compound, space group, theory, result
orthorhombic RuAuAl2, Cmmm, r²SCAN, unscreened Drude plasma energy 5.89 eV; minimum Drude plasma frequency over polarization directions 4.75 eV; position of the lowest plasmon resonance 20.30 eV; plasmonic quality factor −ε1/ε2 at 633 nm 0.36; percentage of solar radiation absorbed by an opaque slab 43 %; luminous transmittance of a 10 nm thick film 45 %
tetragonal Rh4Zn, I4/m, r²SCAN, unscreened Drude plasma energy 3.39 eV; minimum Drude plasma frequency over polarization directions 3.32 eV; position of the lowest plasmon resonance 22.61 eV; plasmonic quality factor −ε1/ε2 at 633 nm 0.70; percentage of solar radiation absorbed by an opaque slab 24 %; luminous transmittance of a 10 nm thick film 11 %
tetragonal La2Cu4GaSn3, P-4m2, r²SCAN, unscreened Drude plasma energy 4.71 eV; minimum Drude plasma frequency over polarization directions 3.87 eV; position of the lowest plasmon resonance 13.14 eV; plasmonic quality factor −ε1/ε2 at 633 nm 0.02; percentage of solar radiation absorbed by an opaque slab 43 %; luminous transmittance of a 10 nm thick film 27 %
tetragonal Pd5SnSe, P4/mmm, r²SCAN, unscreened Drude plasma energy 4.36 eV; minimum Drude plasma frequency over polarization directions 4.21 eV; plasmonic quality factor −ε1/ε2 at 633 nm 0.38; percentage of solar radiation absorbed by an opaque slab 40 %; luminous transmittance of a 10 nm thick film 27 %; spectral extent of optical hyperbolicity 0.00 eV
tetragonal NaAuGa3, I4mm, r²SCAN, unscreened Drude plasma energy 6.63 eV; minimum Drude plasma frequency over polarization directions 6.56 eV; position of the lowest plasmon resonance 12.38 eV; plasmonic quality factor −ε1/ε2 at 633 nm 0.79; percentage of solar radiation absorbed by an opaque slab 30 %; luminous transmittance of a 10 nm thick film 26 %
tetragonal Y5BSe4, I4/m, r²SCAN, unscreened Drude plasma energy 3.82 eV; minimum Drude plasma frequency over polarization directions 3.63 eV; position of the lowest plasmon resonance 16.60 eV; percentage of solar radiation absorbed by an opaque slab 62 %; luminous transmittance of a 10 nm thick film 62 %; spectral extent of optical hyperbolicity 0.00 eV
trigonal CuTe2, P-3m1, r²SCAN+rVV10, unscreened Drude plasma energy 7.55 eV; minimum Drude plasma frequency over polarization directions 7.02 eV; position of the lowest plasmon resonance 17.45 eV; plasmonic quality factor −ε1/ε2 at 633 nm 2.2; percentage of solar radiation absorbed by an opaque slab 17 %; luminous transmittance of a 10 nm thick film 29 %
tetragonal NbVFe2, P4/mmm, r²SCAN, unscreened Drude plasma energy 4.99 eV; minimum Drude plasma frequency over polarization directions 4.15 eV; position of the lowest plasmon resonance 18.26 eV; plasmonic quality factor −ε1/ε2 at 633 nm 0.04; percentage of solar radiation absorbed by an opaque slab 38 %; luminous transmittance of a 10 nm thick film 22 %
Nb2Fe3Ge, P63/mmc, r²SCAN, unscreened Drude plasma energy 1.97 eV; position of the lowest plasmon resonance 20.17 eV; percentage of solar radiation absorbed by an opaque slab 40 %; luminous transmittance of a 10 nm thick film 18 %; spectral extent of optical hyperbolicity 0.00 eV; mean imaginary dielectric constant ε₂ due to interband transitions at wavelengths of 800 to 2500 nm 52
NiRh2Zn3, P-3m1, r²SCAN, unscreened Drude plasma energy 5.57 eV; minimum Drude plasma frequency over polarization directions 5.15 eV; position of the lowest plasmon resonance 13.82 eV; plasmonic quality factor −ε1/ε2 at 633 nm 0.18; percentage of solar radiation absorbed by an opaque slab 38 %; luminous transmittance of a 10 nm thick film 26 %
YHfAl4, F-43m, r²SCAN, unscreened Drude plasma energy 3.17 eV; position of the lowest plasmon resonance 15.35 eV; percentage of solar radiation absorbed by an opaque slab 41 %; luminous transmittance of a 10 nm thick film 12 %; mean imaginary dielectric constant ε₂ due to interband transitions at wavelengths of 800 to 2500 nm 31
Ba2Au3As, Fmmm, r²SCAN, unscreened Drude plasma energy 2.77 eV; minimum Drude plasma frequency over polarization directions 1.13 eV; position of the lowest plasmon resonance 10.46 eV; percentage of solar radiation absorbed by an opaque slab 55 %; luminous transmittance of a 10 nm thick film 40 %; spectral extent of optical hyperbolicity 0.00 eV
tetragonal Ba2Au7In, P-4m2, r²SCAN, unscreened Drude plasma energy 4.20 eV; minimum Drude plasma frequency over polarization directions 3.83 eV; plasmonic quality factor −ε1/ε2 at 633 nm 0.74; percentage of solar radiation absorbed by an opaque slab 38 %; luminous transmittance of a 10 nm thick film 40 %; spectral extent of optical hyperbolicity 0.00 eV
YNi4In8, I4/mmm, r²SCAN, unscreened Drude plasma energy 4.14 eV; minimum Drude plasma frequency over polarization directions 3.97 eV; position of the lowest plasmon resonance 12.81 eV; percentage of solar radiation absorbed by an opaque slab 42 %; luminous transmittance of a 10 nm thick film 19 %; spectral extent of optical hyperbolicity 0.00 eV
Mg6CuIn, I4/mmm, r²SCAN, unscreened Drude plasma energy 7.52 eV; minimum Drude plasma frequency over polarization directions 7.44 eV; position of the lowest plasmon resonance 11.51 eV; plasmonic quality factor −ε1/ε2 at 633 nm 2.2; percentage of solar radiation absorbed by an opaque slab 13 %; luminous transmittance of a 10 nm thick film 21 %
hexagonal Hf4In3, P6/mmm, r²SCAN, unscreened Drude plasma energy 3.52 eV; minimum Drude plasma frequency over polarization directions 2.57 eV; position of the lowest plasmon resonance 14.60 eV; percentage of solar radiation absorbed by an opaque slab 43 %; luminous transmittance of a 10 nm thick film 21 %; spectral extent of optical hyperbolicity 0.00 eV
monoclinic Ba2PtAu6Zn, C2/m, r²SCAN, unscreened Drude plasma energy 3.60 eV; minimum Drude plasma frequency over polarization directions 2.84 eV; plasmonic quality factor −ε1/ε2 at 633 nm 0.04; percentage of solar radiation absorbed by an opaque slab 46 %; luminous transmittance of a 10 nm thick film 34 %; spectral extent of optical hyperbolicity 0.00 eV
rhombohedral AgAuBi6, R-3, r²SCAN+rVV10, unscreened Drude plasma energy 5.37 eV; position of the lowest plasmon resonance 12.99 eV; plasmonic quality factor −ε1/ε2 at 633 nm 0.75; percentage of solar radiation absorbed by an opaque slab 22 %; luminous transmittance of a 10 nm thick film 16 %; spectral extent of optical hyperbolicity 0.00 eV
orthorhombic AuGeSi, Pmm2, r²SCAN, unscreened Drude plasma energy 3.98 eV; minimum Drude plasma frequency over polarization directions 1.23 eV; position of the lowest plasmon resonance 14.64 eV; interband absorption onset energy 0.38 eV; percentage of solar radiation absorbed by an opaque slab 53 %; luminous transmittance of a 10 nm thick film 35 %
monoclinic Sr3PtIn, C2/m, r²SCAN, unscreened Drude plasma energy 2.56 eV; minimum Drude plasma frequency over polarization directions 2.03 eV; position of the lowest plasmon resonance 9.95 eV; plasmonic quality factor −ε1/ε2 at 633 nm 0.40; percentage of solar radiation absorbed by an opaque slab 43 %; luminous transmittance of a 10 nm thick film 40 %
hexagonal Mo2Rh3Pt3, P-6m2, r²SCAN, unscreened Drude plasma energy 3.63 eV; minimum Drude plasma frequency over polarization directions 3.28 eV; percentage of solar radiation absorbed by an opaque slab 33 %; luminous transmittance of a 10 nm thick film 8 %; spectral extent of optical hyperbolicity 0.00 eV; mean imaginary dielectric constant ε₂ due to interband transitions at wavelengths of 800 to 2500 nm 59
tetragonal SrPtAuSn2, P4/nmm, r²SCAN, unscreened Drude plasma energy 5.04 eV; minimum Drude plasma frequency over polarization directions 4.17 eV; position of the lowest plasmon resonance 11.62 eV; plasmonic quality factor −ε1/ε2 at 633 nm 0.49; percentage of solar radiation absorbed by an opaque slab 37 %; luminous transmittance of a 10 nm thick film 30 %
orthorhombic Ti5Rh6Cu, Immm, r²SCAN, unscreened Drude plasma energy 3.44 eV; minimum Drude plasma frequency over polarization directions 2.22 eV; position of the lowest plasmon resonance 11.09 eV; percentage of solar radiation absorbed by an opaque slab 44 %; luminous transmittance of a 10 nm thick film 19 %; spectral extent of optical hyperbolicity 0.00 eV
BaP5, P21/m, r²SCAN+rVV10, unscreened Drude plasma energy 1.90 eV; minimum Drude plasma frequency over polarization directions 0.93 eV; position of the lowest plasmon resonance 14.23 eV; percentage of solar radiation absorbed by an opaque slab 72 %; luminous transmittance of a 10 nm thick film 57 %; spectral extent of optical hyperbolicity 0.23 eV
orthorhombic ZrTiFe, Imma, r²SCAN, unscreened Drude plasma energy 2.85 eV; minimum Drude plasma frequency over polarization directions 2.45 eV; position of the lowest plasmon resonance 9.13 eV; plasmonic quality factor −ε1/ε2 at 633 nm 0.05; percentage of solar radiation absorbed by an opaque slab 40 %; luminous transmittance of a 10 nm thick film 18 %
cubic TiWMnFe, F-43m, r²SCAN, unscreened Drude plasma energy 3.64 eV; position of the lowest plasmon resonance 10.97 eV; percentage of solar radiation absorbed by an opaque slab 40 %; luminous transmittance of a 10 nm thick film 10 %; mean imaginary dielectric constant ε₂ due to interband transitions at wavelengths of 800 to 2500 nm 40
tetragonal Sr2Ni4ZnSb3, P-4m2, r²SCAN, unscreened Drude plasma energy 3.97 eV; minimum Drude plasma frequency over polarization directions 3.29 eV; position of the lowest plasmon resonance 13.99 eV; plasmonic quality factor −ε1/ε2 at 633 nm 0.38; percentage of solar radiation absorbed by an opaque slab 45 %; luminous transmittance of a 10 nm thick film 41 %
tetragonal Mg3Pd2Au, P4/mmm, r²SCAN, unscreened Drude plasma energy 7.45 eV; minimum Drude plasma frequency over polarization directions 7.32 eV; position of the lowest plasmon resonance 13.85 eV; plasmonic quality factor −ε1/ε2 at 633 nm 1.5; percentage of solar radiation absorbed by an opaque slab 20 %; luminous transmittance of a 10 nm thick film 39 %
DyMgSn, I4/mmm, r²SCAN, unscreened Drude plasma energy 3.18 eV; minimum Drude plasma frequency over polarization directions 2.15 eV; position of the lowest plasmon resonance 13.67 eV; percentage of solar radiation absorbed by an opaque slab 51 %; luminous transmittance of a 10 nm thick film 28 %; spectral extent of optical hyperbolicity 0.00 eV
Y2Zr3Zn2, R3m, r²SCAN, unscreened Drude plasma energy 1.41 eV; minimum Drude plasma frequency over polarization directions 0.98 eV; position of the lowest plasmon resonance 14.01 eV; percentage of solar radiation absorbed by an opaque slab 41 %; luminous transmittance of a 10 nm thick film 19 %; spectral extent of optical hyperbolicity 0.00 eV
tetragonal ScPd5In4, P4/mmm, r²SCAN, unscreened Drude plasma energy 6.07 eV; minimum Drude plasma frequency over polarization directions 5.15 eV; position of the lowest plasmon resonance 11.60 eV; plasmonic quality factor −ε1/ε2 at 633 nm 0.41; percentage of solar radiation absorbed by an opaque slab 35 %; luminous transmittance of a 10 nm thick film 39 %
Sr2Au3Zn4Al, P-4m2, r²SCAN, unscreened Drude plasma energy 5.08 eV; minimum Drude plasma frequency over polarization directions 3.11 eV; position of the lowest plasmon resonance 10.07 eV; plasmonic quality factor −ε1/ε2 at 633 nm 0.83; percentage of solar radiation absorbed by an opaque slab 28 %; luminous transmittance of a 10 nm thick film 29 %